Computed values

With r²SCAN+rVV10 shifted to the HSE06 gap, we obtain for C12H10Cl2HgN2O4 (space group P-1) a direct-transition absorption onset at α = 1 × 10⁴ cm⁻¹ of 3.61 eV, a calculated optical absorption onset relative to E_g of 0.25 eV, a direct-transition absorption onset at α = 10 × 10⁴ cm⁻¹ of 4.93 eV, a coefficient of direct absorption for 589 nm light of 0.00 per μm and a photovoltaic efficiency limit of a 0.5 μm film from direct optical transitions of 1.1 %.
Calculations on Y2OC2N4 (space group C2/c) with r²SCAN + spin-orbit coupling yield a r2SCAN+SOC band gap of 3.91 eV.
Calculations on Fr2CrVS4 (space group Fddd) with r²SCAN+rVV10 yield a 3d-projected electron count per Cr site in the occupied bands of 4.9, a chromium 3d band centre (filled states only, valence band top at zero) of -2.22 eV, a 3d-projected electron count per V site in the occupied bands of 3.7, a vanadium 3d band centre (filled states only, valence band top at zero) of -2.67 eV, a 3p-projected electron count per S site in the occupied bands of 4.8 and a sulfur 3p band centre (filled states only, valence band top at zero) of -3.31 eV.
With DFT-r2SCAN, we obtain for ZnPdNiTi (space group I-4m2) an interband contribution to ε_2 at 0.5 eV of 58, an interband contribution to ε_2 at 0.75 eV of 38, an interband contribution to ε_2 at 1 eV of 30, an interband contribution to ε_2 at 1.25 eV of 28, an interband contribution to ε_2 at 1.5 eV of 29 and an interband contribution to ε_2 at 2 eV of 25.
With DFT-HSE06, we obtain for VNi3Te2S2 (space group Cmm2) a calculated VBM–CBM gap of 0.1 eV.
With DFT-r2SCAN, we obtain for AuNi4 (space group I4/m) a saturation magnetisation μ_0M_s of 0.56 T and a spin polarisation P(E_F) of -77 %. Experimentally, Ni0.8Au0.2 (alloy, fcc, Fm-3m) has a saturation magnetisation of 0.225 T (298 K, 1150 Å thick film, VSM).
Calculations on Sc5BiSe4 (space group Immm) with DFT-r2SCAN yield a DOS at E_F with SOC of 0.58 per eV per atom.
With r²SCAN+rVV10, we obtain for ordered CuGe0.5Si0.5Te2 (space group Fmm2) a calculated fundamental gap including spin–orbit effects of 0.00 eV.
Calculations on Sr2Ir4ZnGe3 (space group P-4m2) with DFT-r2SCAN yield a volume-normalized absorption cross section of a small nanosphere in water (400–700 nm) of 18 μm²/μm³ and a volume-normalized absorption cross section of a small nanosphere in water (700–1350 nm) of 5.2 μm²/μm³.
Calculations on Fe2NbV3(PO4)6 (space group P1) with DFT-HSE06 yield a largest unsigned sphere-projected magnetic moment among iron sites of 3.52 Bohr magnetons and a largest unsigned sphere-projected magnetic moment among vanadium sites of 1.52 Bohr magnetons.
With DFT-r2SCAN, we obtain for InIr3Ti2 (space group P4/mmm) an ω_p of 4.16 eV, an RMS Fermi velocity of 4.40 ×10⁵ m/s, a λ × ρ_0 of 14.4 ×10⁻¹⁶ Ω m², a plasma frequency along the direction where it is lowest of 4.01 eV, a highest plasma frequency ω_p in any direction of 4.43 eV and a product of resistivity and electron mean free path along the most favourable axis of 13.3 ×10⁻¹⁶ Ω m².
Calculations on In4Ir2Mg (space group R-3m) with DFT-r2SCAN yield a resistivity–mean free path product along the worst axis of 20.0 ×10⁻¹⁶ Ω m².